Calculated properties

MACE-MPA-0 (machine-learned potential) gives MgSn2Te3 [P-3m1] a K0 of 40 GPa. TM predicts that L11 CuNi [R-3m] (remark: doubtful) has a magnetization M of 0.03 μB per atom.